First-principles data

| Formula | Space group | Functional | Remark | Mixing energy relative to CdSe and HgSe in the Fm-3m structure [meV/atom] |
|---|---|---|---|---|
| CdHgSe2 | P4/mmm | HSE03 | doubtful | 2.450 |
| CdHg3Se4 | Pm-3m | vdW-DF-cx | doubtful: the cell and its end members may not have kept one structure | 2.930 |